Compound  Space group  Case  Method  Remark  Surface formation energy [J/m2]
CrPd3Cu3(0001) slab  P63/m  11.0 Å slab  DFT (PBEsol)  not the ground state  1.61